transition-state theory on optB88-vdW//r2SCAN+rVV10 predicts that the reaction MoCl5 → MoCl4* + Cl* at a full inhibitor layer of butanethiol (bound by BuSH → C4H9S* + ½ H2; 5.7 per nm²) on clean (0001) facet of Ru (lateral cell area 1.57 nm², under 10 Pa of gas) (remark: not checked against measurements; each molecule is taken to wait as the bound ion; from a constrained structure, not a true saddle; its electronic state is in doubt; the inhibitors move aside, over an unknown barrier; the top may be a constrained point on the way into the layer; with estimated vibrations) has a base-10 logarithm of the reverse rate coefficient in s⁻¹ at 400 °C of -4.0 and a decadic logarithm of the reaction probability per incident molecule at 400 °C of -14.1.

transition-state theory on r2SCAN+rVV10 predicts that the reaction [C2F3O2]* + Hf(NMe2)4 → NMe2* + [C2F3O2]Hf(NMe2)3 (Hf(NMe2)4 = tetrakis(dimethylamido)hafnium) at a full inhibitor layer of CF3COOH (bound by CF3COOH + OH* → C2O2F3* + H2O; 3.4 per nm²) on amorphous SiO2 with 4.1×10¹⁴ OH/cm² (lateral cell area 1.45 nm², under 10 Pa of gas) (remark: not checked against measurements; a higher saddle may lie on the way; from a constrained structure, not a true saddle; one patch of a glass that a learned potential made; the by-product is still bonded; the slab has a lower form; with estimated vibrations) has a base-10 logarithm of the reverse rate coefficient in s⁻¹ at 250 °C of 7.4.

transition-state theory on HSE06-D3(BJ)//r2SCAN+rVV10 gives the reaction [C6H6N]* + Mo(PhEt)2 → [C6H6N]Mo(PhEt)* + PhEt (Mo(PhEt)2 = bis(ethylbenzene)molybdenum) at a full inhibitor layer of aniline (bound by aniline + OH* → C6H6N* + H2O; 4.5 per nm²) on amorphous Al2O3 with 7.2 OH per nm² (1.11 nm² cell, gas at 10 Pa) (remark: not checked against measurements; from a constrained structure, not a true saddle; one patch of a glass that a learned potential made; the slab has a lower form; with estimated vibrations) a base-10 logarithm of the reverse rate coefficient in s⁻¹ at 250 °C of -7.9 and a decadic logarithm of the reaction probability per incident molecule at 250 °C of -42.5.

transition-state theory on HSE06-D3(BJ)//r2SCAN+rVV10 gives the reaction [C4H9S]* + HfCl4 → Cl* + [C4H9S]HfCl3 at a full inhibitor layer of butanethiol (bound by BuSH + OH* → C4H9S* + H2O; 5.2 per nm²) on amorphous InGaZnO4 with 6.9×10¹⁴ OH/cm² (lateral cell area 1.16 nm², under 10 Pa of gas) (remark: not checked against measurements; from a constrained structure, not a true saddle; in the adsorbed product the ligand only bridges to the surface; one patch of a glass that a learned potential made; the slab has a lower form; with estimated vibrations) a base-10 logarithm of the reverse rate coefficient in s⁻¹ at 250 °C of 6.0.

transition-state theory on optB88-vdW//r2SCAN+rVV10 gives the reaction MoO2Cl2 → MoO2Cl* + Cl* on clean (111) facet of Ir (lateral cell area 1.02 nm², under 10 Pa of gas) (remark: r2SCAN+rVV10 missed its lab check on sticking probabilities; a higher saddle may lie on the way) a base-10 logarithm of the reverse rate coefficient in s⁻¹ at 250 °C of 11.5.

transition-state theory on HSE06-D3(BJ)//r2SCAN+rVV10 predicts that the reaction N-H* + Mo(NtBu)2(NMe2)2 → N-Mo(NtBu)2(NMe2)* + HNMe2 (Mo(NtBu)2(NMe2)2 = bis(tert-butylimido)bis(dimethylamido)molybdenum) at a full inhibitor layer of acetylacetone (enol) (bound by Hacac + NH2* → C5H7O2* + NH3; 3.4 per nm²), less one molecule per cell, on amorphous Si3N4 surface with 4.3 NH2 nm⁻² and 4.3 NH nm⁻² (lateral cell area 1.16 nm², under 10 Pa of gas) (remark: not checked against measurements; from a constrained structure, not a true saddle; its edge-sharing tetrahedra may be unusually reactive; one patch of a glass that a learned potential made; the slab has a lower form; with estimated vibrations) has a base-10 logarithm of the reverse rate coefficient in s⁻¹ at 250 °C of 9.0 and a decadic logarithm of the reaction probability per incident molecule at 250 °C of -34.6.

transition-state theory on r2SCAN+rVV10 predicts that the reaction C2H5O* + H2O → EtOH + OH* at a full inhibitor layer of ethanol (bound by EtOH → C2H5O* + ½ H2; 4.7 per nm²) on clean (111) facet of Cu (lateral cell area 1.48 nm², under 10 Pa of gas) (remark: this method missed its lab check on layers' densities and losses) has a base-10 logarithm of the reverse rate coefficient in s⁻¹ at 250 °C of 11.5, an Arrhenius activation energy for desorption of the gaseous product at 250 °C of 0.72 eV, a lg(A/s⁻¹), desorption of the gaseous product, T = 250 °C of 17.1, a log10 of the desorption rate constant of the gaseous product in s⁻¹ at 250 °C of 10.1 and a decadic logarithm of the reaction probability per incident molecule at 250 °C of -3.4.

transition-state theory on optB88-vdW//r2SCAN+rVV10 predicts that the reaction HfCp2Me2 → Hf(C5H5)2Me* + Me* (HfCp2Me2 = bis(cyclopentadienyl)dimethylhafnium) at a full inhibitor layer of (dimethylamino)trimethylsilane (bound by SiMe3(NMe2) → SiC5H14N* + ½ H2; 2.0 per nm²) on bare W(110) (1.48 nm² cell, gas at 10 Pa) (remark: not checked against measurements; a product has no bond to the surface, and might desorb; the inhibitors move aside, over an unknown barrier; with estimated vibrations) has a base-10 logarithm of the reverse rate coefficient in s⁻¹ at 250 °C of 1.8.

transition-state theory on optB88-vdW//r2SCAN+rVV10 predicts that the reaction MoO2Cl2 → MoO2Cl* + Cl* at a full inhibitor layer of aniline (bound by aniline → C6H6N* + H*; 4.5 per nm²) on clean C54-TiSi2(001) surface (lateral cell area 1.57 nm², under 10 Pa of gas) (remark: not checked against measurements; from a constrained structure, not a true saddle; other bonds change too; the slab has a lower form; the top may be a constrained point on the way into the layer; with estimated vibrations) has a base-10 logarithm of the reverse rate coefficient in s⁻¹ at 400 °C of 4.6.

transition-state theory on ωB97M-V//r2SCAN+rVV10 gives the reaction MoOCl3* + H2 → MoHOCl2* + HCl on amorphous HfO2 surface with 6.7 OH groups per nm² following the reaction MoOCl4 → MoOCl3* + Cl* (lateral cell area 1.19 nm², under 10 Pa of gas) (remark: not checked against measurements; a lower path may exist; one patch of a glass that a learned potential made; other bonds change too; the precursor's own reaction is doubtful; the reference surface relaxed to a lower form) a base-10 logarithm of the reverse rate coefficient in s⁻¹ at 250 °C of 4.2.

transition-state theory on rev-vdW-DF2//r2SCAN+rVV10 gives the reaction MoCl5 → MoCl5* (between the inhibitors) at a full inhibitor layer of aniline (bound by aniline → C6H6N* + ½ H2; 4.5 per nm²) on bare TiN(100) surface (lateral cell area 1.78 nm², under 10 Pa of gas) (remark: not checked against measurements; from a constrained structure, not a true saddle; the top may be a constrained point on the way into the layer; with estimated vibrations) a base-10 logarithm of the reverse rate coefficient in s⁻¹ at 400 °C of 1.4.

transition-state theory on r2SCAN+rVV10 predicts that the reaction MoCp2H2 → MoH(C5H5)2* + H* (MoCp2H2 = bis(cyclopentadienyl)dihydridomolybdenum) at a full inhibitor layer of (dimethylamino)trimethylsilane (bound by SiMe3(NMe2) → SiC5H14N* + ½ H2; 2.0 per nm²), less one molecule per cell, on clean (110) facet of Mo (lateral cell area 1.54 nm², under 10 Pa of gas) (remark: not checked against measurements; from a constrained structure, not a true saddle; the true top may be higher; with estimated vibrations) has a base-10 logarithm of the reverse rate coefficient in s⁻¹ at 250 °C of 8.3 and a decadic logarithm of the reaction probability per incident molecule at 250 °C of 0.0.